Computed values

We ran AM05 on ZrRu2SiGe [I4mm] (remark: doubtful: it includes the strain energy of another functional's geometry) and found that its mixing enthalpy with respect to I4/mmm ZrRu2Si2 and I4/mmm ZrRu2Ge2 is -6.571 meV/atom.